Formula, Symmetry, System, Functional, Remark, Substitution energy E_sub [eV]
α-Mg3Bi2, P-3m1, "copper incorporated on the magnesium sublattice (CuMg) (6-fold site), 1-in-18 replacement", GGA-PBEsol, doubtful, 2.0
HfTi3, P4/mmm, "Mo substituting for Hf, 1 in 8", GGA-PBE, -, 0.2
Pt2Si, I4/mmm, "Ge substituting for Si, 1 in 8", PET-OMat-S (machine-learned potential), -, 1.0
GaAl5N6, P3m1, "Se substituting for N (site 5 of 6), 1 in 24", r2SCAN meta-GGA, doubtful: it includes the strain energy of another functional's geometry, 4.8
LiCdC12, P6/mmm, "indium incorporated on the cadmium sublattice (InCd), 1-in-4 replacement", GGA-PBEsol, -, 0.6
Hf3ZrS7Se, P1, "V substituting for Hf (site 2 of 3), 1 in 6", DFT-LDA, doubtful: it includes the strain energy of another functional's geometry, 2.8
MgScAlO4, R3m, "lead incorporated on the aluminum sublattice (PbAl), 1-in-4 replacement", GGA-PBEsol, doubtful: it includes the strain energy of another functional's geometry, 7.6
Zn2TiO4, P4322, "Sb substituting for Ti, 1 in 4", r2SCAN meta-GGA, doubtful: two programs disagree under PBEsol, 6.2
HfMoCN, P3m1, "titanium incorporated on the hafnium sublattice (TiHf), 1-in-9 replacement", r2SCAN+SOC, doubtful: it includes the strain energy of another functional's geometry, -0.3
PdNiGeSi, Pm, "Al substituting for Ge (next to 2 Ge, 2 Ni and 4 Pd), 1 in 8", GGA-PBE, doubtful: it includes the strain energy of another functional's geometry, -0.7
GeSb2S4, R3m, "Br substituting for S (site 2 of 4), 1 in 16", rev-vdW-DF2, -, 0.2
Ti3Se4, P63/m, "sulfur incorporated on the selenium sublattice (SSe) (4-fold site), 1-in-16 replacement", r2SCAN meta-GGA, -, -0.4
In2GaAl3N6, Cm, "C substituting for N (next to 3 Al and 1 In), 1 in 18", r2SCAN+D4, doubtful: it includes the strain energy of another functional's geometry, 4.4
hcp Al, -, "cadmium substitutional (CdAl), 1-in-48 replacement", r2SCAN meta-GGA, -, 0.9
BaCuZnAs2, I-4m2, "cesium incorporated on the barium sublattice (CsBa), 1-in-5 replacement", r2SCAN meta-GGA, doubtful: it includes the strain energy of another functional's geometry, 2.2
BaSrTi2O6, P4mm, "fluorine incorporated on the oxygen sublattice (FO) (site 2 of 4), 1-in-24 replacement", SevenNet-0 (machine-learned potential), -, -0.7
SrPd5, P6/mmm, "zirconium incorporated on the strontium sublattice (ZrSr), 1-in-6 replacement", PET-OMat-S (machine-learned potential), -, 0.2
In4Al2As3Sb3, P3m1, "germanium incorporated on the antimony sublattice (GeSb) (site 3 of 3), 1-in-9 replacement", PBE+D3, doubtful: it includes the strain energy of another functional's geometry, 0.8
B2 NiAl, Pm-3m, "Co substituting for Ni, 1 in 16", SevenNet-l3i5 (machine-learned potential), -, 0.1
In3GaTeSe3, P3m1, "S substituting for Te, 1 in 4", r2SCAN+D3(BJ), -, -0.9
Zr2Rh4AlPb, R-3m, "Nb substituting for Zr, 1 in 8", GGA-PBEsol, -, 1.1
rhombohedral GeTe, -, "iodine incorporated on the tellurium sublattice (ITe), 1-in-16 replacement", GGA-PBEsol, -, 0.4
WSeTe, P3m1, "niobium incorporated on the tungsten sublattice (NbW) (site 1 of 4), 1-in-12 replacement", DFT-LDA, doubtful: it includes the strain energy of another functional's geometry, -1.2
Ga2AlP2As, P3m1, "Si substituting for Al, 1 in 4", LAK, doubtful: it includes the strain energy of another functional's geometry, 2.2
InGaSb2, P1, "selenium incorporated on the antimony sublattice (SeSb) (next to 2 Ga and 2 In), 1-in-18 replacement", r2SCAN meta-GGA, doubtful: it includes the strain energy of another functional's geometry, -0.3
LaY4N5, R-3m, "selenium incorporated on the nitrogen sublattice (SeN) (site 2 of 3), 1-in-15 replacement", r2SCAN meta-GGA, -, 0.6
HfTaSe4, P-3m1, "arsenic incorporated on the selenium sublattice (AsSe) (next to 3 Hf), 1-in-16 replacement", DFT-LDA, doubtful: it includes the strain energy of another functional's geometry, 1.7
Si4C3Ge, Pmm2, "gallium incorporated on the silicon sublattice (GaSi) (next to 2 C), 1-in-16 replacement", GGA-PBEsol, -, -0.4
Ga3Al2As4Sb, Cm, "germanium incorporated on the gallium sublattice (GeGa) (site 3 of 3), 1-in-9 replacement", GGA-PBE, doubtful: it includes the strain energy of another functional's geometry, 1.1
HfTiN2, P4/mmm, "O substituting for N (next to 2 Hf and 4 Ti), 1 in 16", GGA-PBE, doubtful: it includes the strain energy of another functional's geometry, -1.6
Ge3SiO8, Pmmm, "antimony incorporated on the germanium sublattice (SbGe) (site 3 of 3), 1-in-12 replacement", r2SCAN+rVV10, doubtful: it includes the strain energy of another functional's geometry, 3.6
SiSn, R-3m, "Al substituting for Si, 1 in 14", GGA-PBE, doubtful: it includes the strain energy of another functional's geometry, 0.3